1. HfFe$_4$Sb in #216: DFT (r2SCAN) volume 14.5 Å³ per atom